DFT results

[r²SCAN ΔSCF on r²SCAN+rVV10 geometries] bare amorphous Al2O3, surface Al atom (bonded to 3 O, and to Cl of the adsorbate; 0.1 Å below the adsorbate-free surface's top heavy atom) beside reacted BCl3 (split into BCl2 (on Al and O) and Cl (on Al)), coverage 0.90 per nm² (remark: its lab check passed, but had no case like this; one small patch, and a learned potential made the glass; its calibration, in a metal, may not carry over; other products may be lower): Al 2p3/2 binding energy (referenced to the vacuum level of the adsorbate-free surface, calibrated to one measured line) = 80.68 eV
[PBEsol ΔSCF on r²SCAN+rVV10 geometries] bare, unpassivated (10-10) AlN, surface Al atom (bonded to 3 N, and to N of the adsorbate; level with the adsorbate-free surface's top heavy atom; Al-N 1.80 to 1.89 Å, Al-adsorbate N 2.00 Å; one of 3 alike) beside reacted Ta(NMe2)5 (split into C8H24N4Ta (on Al and N) and C2H6N (on Al)), coverage 0.59 per nm² (remark: its lab check passed, but had no case like this; its calibration, in a metal, may not carry over; other products may be lower): Al 2p3/2 binding energy (referenced to the vacuum level of the adsorbate-free surface, calibrated to one measured line) = 77.61 eV
[RPBE ΔSCF on r²SCAN+rVV10 geometries] clean Al(111), surface Al atom (bonded to 9 Al, and to Cl of the adsorbate; 0.2 Å above the adsorbate-free surface's top heavy atom) beside the adsorbed product of the step SiH2Cl* → SiH2* + Cl* (earlier: SiH2Cl2 dissociates at its bond to Cl), coverage 0.91 per nm² (remark: its lab check passed, but had no case like this; the product may have lower forms): Al 2p3/2 binding energy (referenced to the Fermi level, calibrated to one measured line) = 73.03 eV, Al 2p3/2 binding energy shift relative to the substrate peak = 0.39 eV